First-principles data

We ran rev-vdW-DF2 on CH₃C(CH₂)CH₂ on Ru(101̄5) and found that its smallest bond length between C of the adsorbate and Ru of the surface is 2.13 Å and its longest carbon-carbon bond length in the adsorbate is 1.50 Å.